Calculated properties

When the elementary step CNH$_2$(ads) → NH$_2$(ads) + C(ads) on tetragonal WSi$_2$(112) with Si termination is calculated with r2SCAN+rVV10//rev-vdW-DF2 (remark: the same calculation in rev-vdW-DF2 missed its lab check; the surface itself rearranges), the energy barrier for the surface reaction from the adsorbed initial state is 1.00 eV.